| crystal | symmetry | method | remark | result |
|---|---|---|---|---|
| Sr3AgSn3 | C2/m | DFT-r2SCAN | - | stiffness matrix element C46 2.1 GPa |
| SnIn2Pd2RhY3 | Amm2 | DFT-r2SCAN | - | stiffness matrix element C44 37.5 GPa; stiffness matrix element C55 43.5 GPa; stiffness matrix element C66 46.6 GPa |
| Zn2Nd | Imma | DFT-r2SCAN | - | stiffness matrix element C11 132 GPa; stiffness matrix element C12 35.5 GPa; stiffness matrix element C13 44.0 GPa; stiffness matrix element C22 95.1 GPa; stiffness matrix element C23 42.6 GPa; stiffness matrix element C33 67.1 GPa |
| Ca3Ir2C | C2/c | DFT-r2SCAN | - | stiffness matrix element C11 147 GPa; stiffness matrix element C12 48.4 GPa; stiffness matrix element C13 80.0 GPa; stiffness matrix element C22 119 GPa; stiffness matrix element C23 48.8 GPa; stiffness matrix element C33 114 GPa |
| Hf2Se3S | Pmn2_1 | r2SCAN+rVV10 | - | stiffness matrix element C11 129 GPa; stiffness matrix element C12 26.1 GPa; stiffness matrix element C13 8.4 GPa; stiffness matrix element C22 129 GPa; stiffness matrix element C23 8.5 GPa; stiffness matrix element C33 34.4 GPa |
| SmCoC2 | Cc | DFT-r2SCAN | - | stiffness matrix element C44 76.4 GPa; stiffness matrix element C55 75.1 GPa; stiffness matrix element C66 107 GPa; stiffness matrix element C15 2.8 GPa; stiffness matrix element C25 -0.7 GPa; stiffness matrix element C35 3.9 GPa |
| forsterite (Mg2SiO4) | Pnma | DFT-r2SCAN | - | stiffness matrix element C11 206 GPa; stiffness matrix element C12 73.4 GPa; stiffness matrix element C13 69.0 GPa; stiffness matrix element C22 240 GPa; stiffness matrix element C23 70.7 GPa; stiffness matrix element C33 334 GPa |
| C3H11NO7P2Zn | P-1 | r2SCAN+rVV10 | - | stiffness matrix element C24 -6.0 GPa; stiffness matrix element C25 -3.5 GPa; stiffness matrix element C26 -7.7 GPa; stiffness matrix element C34 1.6 GPa; stiffness matrix element C35 -0.9 GPa; stiffness matrix element C36 2.0 GPa |
| MoSr2O5 | P1 | DFT-r2SCAN | - | stiffness matrix element C24 -0.1 GPa; stiffness matrix element C25 0.7 GPa; stiffness matrix element C26 1.4 GPa; stiffness matrix element C34 0.1 GPa; stiffness matrix element C35 0.0 GPa; stiffness matrix element C36 -2.0 GPa |
| ZnPt5V4 | P4/mmm | DFT-r2SCAN | - | stiffness matrix element C11 439 GPa; stiffness matrix element C12 41.9 GPa; stiffness matrix element C13 147 GPa; stiffness matrix element C33 362 GPa; stiffness matrix element C44 134 GPa; stiffness matrix element C66 63.0 GPa |
| MnIr5 | Cm | DFT-r2SCAN | - | stiffness matrix element C44 159 GPa; stiffness matrix element C55 139 GPa; stiffness matrix element C66 125 GPa; stiffness matrix element C15 -36.9 GPa; stiffness matrix element C25 -1.8 GPa; stiffness matrix element C35 33.5 GPa |
| NdPtSn | Pnma | DFT-r2SCAN | - | stiffness matrix element C11 161 GPa; stiffness matrix element C12 60.1 GPa; stiffness matrix element C13 71.6 GPa; stiffness matrix element C22 178 GPa; stiffness matrix element C23 109 GPa; stiffness matrix element C33 169 GPa |
| Cr3SbP4O16 | Pm | r2SCAN+U | - | stiffness matrix element C46 -13.0 GPa |
| Y4Mg3Mn2 | P2/m | DFT-r2SCAN | - | stiffness matrix element C11 83.4 GPa; stiffness matrix element C12 22.7 GPa; stiffness matrix element C13 33.9 GPa; stiffness matrix element C22 71.2 GPa; stiffness matrix element C23 28.3 GPa; stiffness matrix element C33 66.7 GPa |
| Ti12Zr6O | R-3m | DFT-r2SCAN | - | stiffness matrix element C11 166 GPa; stiffness matrix element C12 85.2 GPa; stiffness matrix element C13 77.1 GPa; stiffness matrix element C33 188 GPa; stiffness matrix element C44 43.2 GPa; stiffness matrix element C14 -0.5 GPa |
| Al4AgPt3Ca2 | P-4m2 | DFT-r2SCAN | - | stiffness matrix element C11 125 GPa; stiffness matrix element C12 76.0 GPa; stiffness matrix element C13 103 GPa; stiffness matrix element C33 134 GPa; stiffness matrix element C44 32.5 GPa; stiffness matrix element C66 23.1 GPa |
| AlAg3Ba | Cmcm | DFT-r2SCAN | - | stiffness matrix element C44 7.0 GPa; stiffness matrix element C55 21.2 GPa; stiffness matrix element C66 29.0 GPa |
| Bi2CeLi3 | P-3m1 | DFT-r2SCAN | - | stiffness matrix element C11 84.5 GPa; stiffness matrix element C12 15.0 GPa; stiffness matrix element C13 18.3 GPa; stiffness matrix element C33 78.2 GPa; stiffness matrix element C44 29.5 GPa; stiffness matrix element C14 -15.0 GPa |
| Ir3Zn7 | C2/m | DFT-r2SCAN | - | stiffness matrix element C44 89.0 GPa; stiffness matrix element C55 40.6 GPa; stiffness matrix element C66 91.2 GPa; stiffness matrix element C15 20.6 GPa; stiffness matrix element C25 -11.4 GPa; stiffness matrix element C35 -20.3 GPa |
| VCr3Pd12 | P4/mmm | DFT-r2SCAN | - | stiffness matrix element C11 216 GPa; stiffness matrix element C12 150 GPa; stiffness matrix element C13 148 GPa; stiffness matrix element C33 216 GPa; stiffness matrix element C44 93.8 GPa; stiffness matrix element C66 100 GPa |
| CoRh6Zn | C2/m | DFT-r2SCAN | - | stiffness matrix element C11 404 GPa; stiffness matrix element C12 190 GPa; stiffness matrix element C13 139 GPa; stiffness matrix element C22 345 GPa; stiffness matrix element C23 191 GPa; stiffness matrix element C33 399 GPa |
| Ag6SbF12 | R-3 | DFT-r2SCAN | - | stiffness matrix element C11 57.9 GPa; stiffness matrix element C12 48.6 GPa; stiffness matrix element C13 36.4 GPa; stiffness matrix element C33 56.3 GPa; stiffness matrix element C44 2.4 GPa; stiffness matrix element C14 0.3 GPa |
| MnS2O4As2F12 | Fdd2 | r2SCAN+U | - | stiffness matrix element C44 7.1 GPa; stiffness matrix element C55 7.0 GPa; stiffness matrix element C66 10.1 GPa |
| PtY2Si3 | P6/mmm | DFT-r2SCAN | - | stiffness matrix element C11 274 GPa; stiffness matrix element C12 99.1 GPa; stiffness matrix element C13 49.9 GPa; stiffness matrix element C33 161 GPa; stiffness matrix element C44 60.9 GPa |
| MgTi2O2(PO4)2 | P21/c | DFT-r2SCAN | - | stiffness matrix element C11 250 GPa; stiffness matrix element C12 83.6 GPa; stiffness matrix element C13 88.5 GPa; stiffness matrix element C22 161 GPa; stiffness matrix element C23 73.9 GPa; stiffness matrix element C33 170 GPa |
| C7H9NO4S | P-1 | r2SCAN+rVV10 | - | stiffness matrix element C24 -6.4 GPa; stiffness matrix element C25 0.5 GPa; stiffness matrix element C26 -4.6 GPa; stiffness matrix element C34 -11.6 GPa; stiffness matrix element C35 -0.9 GPa; stiffness matrix element C36 -0.2 GPa |
| lead zinc vanadate hydroxide | Pnma | DFT-r2SCAN | - | stiffness matrix element C44 28.2 GPa; stiffness matrix element C55 35.3 GPa; stiffness matrix element C66 39.2 GPa |
| YSiS3 | P2_1/c | DFT-r2SCAN | - | stiffness matrix element C11 90.5 GPa; stiffness matrix element C12 40.5 GPa; stiffness matrix element C13 34.4 GPa; stiffness matrix element C22 105 GPa; stiffness matrix element C23 50.6 GPa; stiffness matrix element C33 60.8 GPa |
| FeV3O8 | P-1 | r2SCAN+U | - | stiffness matrix element C11 242 GPa; stiffness matrix element C12 114 GPa; stiffness matrix element C13 119 GPa; stiffness matrix element C22 235 GPa; stiffness matrix element C23 137 GPa; stiffness matrix element C33 259 GPa |
| Au3Ag3Mg2 | Immm | DFT-r2SCAN | elastically unstable | stiffness matrix element C44 49.9 GPa; stiffness matrix element C55 49.5 GPa; stiffness matrix element C66 -2.3 GPa |
| Ir2LaCa3 | C2/m | DFT-r2SCAN | - | stiffness matrix element C44 27.9 GPa; stiffness matrix element C55 23.4 GPa; stiffness matrix element C66 23.3 GPa; stiffness matrix element C15 8.8 GPa; stiffness matrix element C25 5.3 GPa; stiffness matrix element C35 9.0 GPa |
| InBr2Cl | C2 | r2SCAN+rVV10 | - | stiffness matrix element C44 6.3 GPa; stiffness matrix element C55 4.8 GPa; stiffness matrix element C66 12.9 GPa; stiffness matrix element C15 1.3 GPa; stiffness matrix element C25 -1.5 GPa; stiffness matrix element C35 -0.5 GPa |